Simulation summary

At the r2SCAN+rVV10//rev-vdW-DF2 level, the reaction CH3CH* + O* → CH3C* + OH* on Mo(110) (remark: not checked against measurements) shows a reaction energy (each species adsorbed separately) of 0.34 eV.
According to r2SCAN+rVV10//rev-vdW-DF2, Ru(CH2CHCH2)(CH2CHCH)* → Ru(CH2CHCH2)* + CH2CHCH* on Ru(0001) (remark: this method puts whole depositions too far uphill) has a reaction energy (each species adsorbed separately) of 0.10 eV.
According to r2SCAN+rVV10//rev-vdW-DF2, the elementary step COH* + * → OH* + C* on Ni(111) (remark: not checked against measurements) has a reaction energy (each species adsorbed separately) of 0.00 eV.
According to RPBE//r2SCAN+rVV10, the reaction O-Zr(C5H5)(NMe2)2* + O3 → O-Zr(C5H5)(NMe2)(NMeCH2-OOOH)* (oxidant's insertion; following O-H* + ZrCp(NMe2)3 → O-Zr(C5H5)(NMe2)2* + HNMe2; the grafted Zr is bonded to one O of the surface) on OH-terminated α-cristobalite SiO2(101), 4.9 single SiOH/nm² (1.63 nm² cell) (remark: not checked against measurements) has a reaction energy (from the separated reactants to the product) of -1.27 eV and a reaction energy (from the separated reactants to the product, at the best site found) of -1.54 eV.
At the rev-vdW-DF2 level, the surface reaction CH3OH_ads → CH2OH_ads + H_ads on RhAl(110), Al/Rh termination (remark: not checked against measurements) shows a reaction energy (each species adsorbed separately) of 0.02 eV.
At the rev-vdW-DF2//r2SCAN+rVV10 level, the reaction SiH2(g) + H* → SiH3* (insertion in a surface bond) at a surface Si atom on H-terminated Si(001)-(2×1) under +1.5% in-plane strain (2.44 nm² cell) (remark: not checked against measurements; a structure isn't fully relaxed) shows a reaction energy (from the separated reactants to the product) of -2.75 eV.
At the rev-vdW-DF2 level, the elementary step CCHCHCHCHC* + * → CHCHCHCHC* + C* on Ir(111) (remark: not checked against measurements) shows a reaction energy (each species adsorbed separately) of 0.08 eV.
At the RPBE//rev-vdW-DF2 level, the surface step CuI* + Si* → Cu* + SiI* on a Cu(111) surface (remark: this method puts whole depositions too far uphill) shows a reaction energy (each species adsorbed separately) of -0.06 eV.